Computed values

Task: estimate the r²SCAN result for TlY2CoO5 (Immm).
Answer: bulk modulus K 153 GPa

Task: estimate the r²SCAN result for TiOsPt₂ (P4/mmm).
Answer: bulk modulus K 289 GPa

Q: What does r²SCAN give for Re₂CoRuOs₄ (Amm2)?
A: The bulk modulus K is 394 GPa.

Q: What does r²SCAN give for FeBe2 (Fd-3m)?
A: The bulk modulus K is 153 GPa.

Task: estimate the PBE result for TaSn₂ (Fddd).
Answer: bulk modulus K 103 GPa

Task: estimate the r²SCAN result for ScCoP (Pnma).
Answer: bulk modulus K 155 GPa

Q: What does r²SCAN give for HfCoSn (P6̄2m) (spin-unpolarized)?
A: The bulk modulus K is 158 GPa.

Q: What does r²SCAN+rVV10 give for K₂HgSe₂ (Ibam) (spin-unpolarized)?
A: The bulk modulus K is 23 GPa.

Q: What does r²SCAN give for MoFeP (P6̄2m) (spin-unpolarized)?
A: The bulk modulus K is 284 GPa.

Task: estimate the r²SCAN result for Zr₃AlN (Cmcm).
Answer: bulk modulus K 146 GPa

Q: What does r²SCAN give for NiIn2Sn (P-3m1)?
A: The bulk modulus K is 74 GPa.

Task: estimate the r²SCAN+rVV10 result for Cu₃TeS₃Br (R3m).
Answer: bulk modulus K 62 GPa

Task: estimate the r²SCAN result for Pd₂MnGa (I4/mmm).
Answer: bulk modulus K 152 GPa

Task: estimate the PBE result for Mg₂Ag₅Ga₃ (R3̄m).
Answer: bulk modulus K 62 GPa

Task: estimate the r²SCAN result for Tc₂Be₃B (P6₃/mmc).
Answer: bulk modulus K 256 GPa

Q: What does r²SCAN+rVV10 give for LiAu₃S₂ (Ibam)?
A: The bulk modulus K is 49 GPa.

Task: estimate the r²SCAN result for Hf₂Mo₃Os (P6₃/mmc).
Answer: bulk modulus K 227 GPa

Q: What does r²SCAN give for TaNb₃Fe₂B₄ (Amm2)?
A: The bulk modulus K is 253 GPa.

Q: What does r²SCAN+rVV10 give for CdP8Te (Pc)?
A: The bulk modulus K is 28 GPa.

Q: What does PBE give for HoAl (Pbcm)?
A: The bulk modulus K is 66 GPa.

Task: estimate the r²SCAN+U result for ScCrF6 (P21/c).
Answer: bulk modulus K 20 GPa

Q: What does r²SCAN+rVV10 give for Sr₂ZnBi₂ (Pmmn)?
A: The bulk modulus K is 36 GPa.

Q: What does r²SCAN+rVV10 give for Rb₂ThF₆ (P6̄2m)?
A: The bulk modulus K is 52 GPa.

Q: What does r²SCAN give for Os₂VGa (Fm3̄m)?
A: The bulk modulus K is 295 GPa.